DFT results

When Ba₂Pt₄AgBi₃ intermetallic [P4̄m2] is calculated with r2SCAN+rVV10, the mean ε2 over 800–2500 nm (interband only, no Drude term) is 20.